Simulation summary

Be2BrCl3 in #4 by hybrid DFT (HSE06) => calculated E_gap 7.25 eV
BiScTe3 in R3m by hybrid DFT (HSE06) => calculated E_gap 1.07 eV
KBeAuS2 in Cmme by HSEsol => calculated E_gap 1.74 eV
MnTe2 in #141 by DFT (r2SCAN) => calculated E_gap 0.00 eV
AlSeBr7 in R3m by hybrid DFT (HSE06) => calculated E_gap 2.32 eV
ScRu2Au3Zn4 in #166 by DFT (r2SCAN) => calculated E_gap 0.00 eV
Ga2SeS in #186 by DD-RSH-CAM with spin-orbit coupling => calculated E_gap 2.40 eV
Na2Si(BO3)2 in #166 by hybrid DFT (HSE06) => calculated E_gap 4.97 eV